Simulation summary

At the HSE06@PBE level, MgLaLuO4 [Aem2] (at 6 GPa) shows a theoretical VBM–CBM gap of 5.85 eV. At the HSE06 level, LiCu2AgZrSe4 [P-42m] (under +4.5% shear between [001] and [100]) shows a theoretical VBM–CBM gap of 2.43 eV.